compound, system, functional, remark, segregation energy from the film's middle (negative if favorable) [eV per Ba]
"substrate-free Hf0.5Zr0.5O2 film 6 cation layers thick, cut parallel to the (101) plane of the tetragonal P42/nmc crystal", "orientation referred to a 3.6 × 3.6 × 5.2 Å cell, alternate Hf and Zr planes, clean slab, 1 Ba replacing Hf and 1 O vacancy per 45 Å² lateral cell, dopants in the second cation plane", one-shot HSE06 on r2SCAN+rVV10 orbitals and geometries, the same calculation in r2SCAN+rVV10 missed its lab check; the doped film is only metastable; includes the doped film's leaving its phase with the dopants in the middle, 0.014